| Crystal | Symmetry | Case | Functional | Remark | Total magnetic moment per cell [μB] | Largest atomic spin magnetic moment [μB] |
|---|---|---|---|---|---|---|
| tetragonal GeO8Zr3 | #121 | neutral Zr vacancy (8-fold site), 24-atom cell | AM05 | - | 4 | 0.481 |
| trigonal GaInSSe | #156 | neutral Ga vacancy (next to 1 Ga and 3 S), 32-atom cell | PBE+D3(BJ) | doubtful | 0.333 | 0.021 |
| RbMnSb | P4/nmm | V substituting for Mn, under -1.5% of biaxial strain in the (001) plane (on the ordered crystal's own axes), 1 in 8 | DFT (PBEsol) | - | 2 | 3.722 |
| monoclinic Cd3MgO8Zn4 | #8 | substitutional Cu impurity at the Zn site (site 1 of 3), 12.5% Cu | DFT (PBEsol) | - | 1.046 | 0.567 |
| rhombohedral ordered Ge1.5Si1.5N4 | #166 | neutral Si vacancy (6-fold site), 28-atom cell | DFT (PBE) | doubtful | 3.956 | 0.370 |
| matlockite (PbFCl) | P4/nmm | neutral F vacancy, 24-atom cell | DFT-LDA | - | 1 | 0.243 |
| HfZr3O8 | Pmm2 | neutral Cu interstitial, 24-atom cell | DFT (PBE) | - | 1 | 0.070 |
| cubic BaSnO3 | Pm-3m | neutral Sn vacancy, 40-atom cell | PBE+D3 | doubtful: the moment doesn't fit the electron count, so bands are partly filled on this k-mesh | 3.334 | 0.275 |